Computed values

## Cl on Se's site beside Cl on Se's site in the same plane in free-standing monolayer 2H-WSe2
r2SCAN+rVV10 results
remark: not checked against measurements
binding energy of the complex (positive if bound) for neutral pair from neutral constituents: 0.40 eV

## (Hf_WV_S) pair in suspended monolayer 2H-WS2
r2SCAN+rVV10 results
remark: not checked against measurements
binding energy of the complex (positive if bound) for neutral pair from neutral constituents: 0.12 eV